Calculated properties

With PET-OMat-S (machine-learned potential), we obtain for Ta2MnPd9 in P4/mmm a bulk modulus B0 of 175 GPa.